Simulation summary

We ran BEEF-vdW on CaPt5Bi6 (R32) (remark: doubtful: the cell and its end members may not have kept one structure) and found that its CaBi–PtBi mixing energy (P63/mmc endmembers as reference) is 16.97 meV atom⁻¹. When CaPtBi2 (P-6m2) is calculated with DFT-LDA (remark: doubtful: the cell and its end members may not have kept one structure), the CaBi–PtBi mixing energy (P63/mmc endmembers as reference) is 159.0 meV atom⁻¹.